Formula & System & Theory & Remark & Result \\
\hline
sapphire (aluminum(III) oxide) & C interstitial (C$_{\mathrm{i}}$), energetically preferred configuration in each charge state & r2SCAN & a doubtful state; not checked against measurements & transition level ε(0/-) measured from the VBM 4.06 eV; rate of change with pressure of E$_{T}$ − E$_{V}$ for the (0/-1) level 6 meV/GPa; pressure coefficient of E$_{C}$ − ε(0/-1) 44 meV/GPa \\
PbTiO$_{3}$(001) thin-film capacitor (polar tetragonal P4mm phase) with O-terminated IrO$_{2}$(110) electrodes at zero bias (short circuit) & 11 cation planes thick, ending in TiO2, rutile IrO2 strained to fit the film, abrupt single-domain model & TASK on r²SCAN+rVV10 geometries & the same calculation in HSE06 missed its lab check; an electrode reconstructed; a band edge is near the Fermi level in r2SCAN+rVV10, so carriers may spill into the film & φ$_{Bn}$ at the interface where P points from the electrode into the film 2.14 eV; n-type Schottky barrier with polarisation pointing towards the interface 1.57 eV; hole barrier height for polarization directed away from the interface 0.37 eV; hole Schottky barrier height with polarization pointing toward the interface 0.94 eV \\